Simulation summary

According to r2SCAN, tetragonal Sc12Mg3Zr (space group P4/mmm) has a total magnetic moment per atom of 0.0 μB/atom. At the r²SCAN+rVV10 level, trigonal RbKOsCl6 (space group P312) shows a total magnetic moment per atom of 0.0 μB/atom. At the r²SCAN+U level, monoclinic Na3Cr3VO8 (space group C2) shows a total magnetic moment per atom of 0.0 μB/atom. According to r2SCAN, tetragonal GdURu2 (space group P4/mmm) has a total magnetic moment per atom of 2.1 μB/atom. At the r²SCAN+U level, rhombohedral CdMn(CO3)2 (space group R-3) shows a total magnetic moment per atom of 0.0 μB/atom. According to r2SCAN, orthorhombic Ba13Ca3 (space group Amm2) has a total magnetic moment per atom of 0.0 μB/atom. According to r²SCAN+U+rVV10, orthorhombic Cs2KCoCl6 (space group Immm) has a total magnetic moment per atom of 0.0 μB/atom. According to r2SCAN, tetragonal TiTaNi14 (space group P4/mmm) has a total magnetic moment per atom of 0.3 μB/atom. According to r²SCAN+rVV10, monoclinic K2Pd2USe4 (space group C2/m) has a total magnetic moment per atom of 0.0 μB/atom. At the r2SCAN level, monoclinic Fe2Ni2Ir5 (space group C2/m) shows a total magnetic moment per atom of 0.0 μB/atom. According to r²SCAN+U, monoclinic MgFeSi2O6 (space group C2/c) has a total magnetic moment per atom of 0.0 μB/atom. At the r²SCAN+U level, monoclinic Tl2PuO2Cl4 (space group C2/m) shows a total magnetic moment per atom of 0.2 μB/atom. According to r²SCAN+U, monoclinic Na4AlV3O8 (space group C2/m) has a total magnetic moment per atom of 0.1 μB/atom. According to r²SCAN+rVV10, orthorhombic CsCuPuS3 (space group Cmcm) has a total magnetic moment per atom of 0.7 μB/atom. At the r²SCAN+rVV10 level, cubic Fr2NbCl6 (space group Fm-3m) shows a total magnetic moment per atom of 0.1 μB/atom. At the r2SCAN level, trigonal RbTlNpF6 (space group P-31c) shows a total magnetic moment per atom of 0.0 μB/atom. At the r²SCAN+rVV10 level, monoclinic Rb2SrNpS4 (space group P2/m) shows a total magnetic moment per atom of 0.4 μB/atom. At the r2SCAN level, orthorhombic Np3Rh4P4 (space group Immm) shows a total magnetic moment per atom of 0.4 μB/atom. According to r²SCAN+U, braunite Mn7SiO12 has a total magnetic moment per atom of 1.4 μB/atom. At the r2SCAN level, tetragonal TaNi15Cu4 (space group P4/mmm) shows a total magnetic moment per atom of 0.3 μB/atom. According to r2SCAN, hexagonal V3Zn4 (space group P6_3/m) has a total magnetic moment per atom of 0.0 μB/atom. At the r²SCAN+U level, monoclinic KFeAsF6 (space group C2) shows a total magnetic moment per atom of 0.4 μB/atom. According to r²SCAN+rVV10, Ba5PuS6 (space group C2/m) has a total magnetic moment per atom of 0.0 μB/atom. At the r2SCAN level, tetragonal Fe2RhPt4Cu (space group P4mm) shows a total magnetic moment per atom of 1.1 μB/atom. According to r²SCAN+rVV10, monoclinic Rb2MgUTe4 (space group P2/m) has a total magnetic moment per atom of 0.2 μB/atom. According to r²SCAN+rVV10, trigonal SrMn2Sb2 (space group P-3m1) has a total magnetic moment per atom of 0.0 μB/atom. According to r2SCAN, Ti5Ni2 (space group C2/c) has a total magnetic moment per atom of 0.0 μB/atom. At the r²SCAN+U level, Li3Cr3TiO8 (space group R-3m) shows a total magnetic moment per atom of 0.0 μB/atom. At the r²SCAN+U level, orthorhombic CuCdSnO4 (space group Imma) shows a total magnetic moment per atom of 0.0 μB/atom. According to r2SCAN, Mn2Fe (space group Cmcm) has a total magnetic moment per atom of 0.8 μB/atom. According to r²SCAN+rVV10, monoclinic Rb2RhNp2S6 (space group C2/m) has a total magnetic moment per atom of 0.6 μB/atom. According to r²SCAN+U, ordered inverse spinel Mg2MnO4 has a total magnetic moment per atom of 0.4 μB/atom.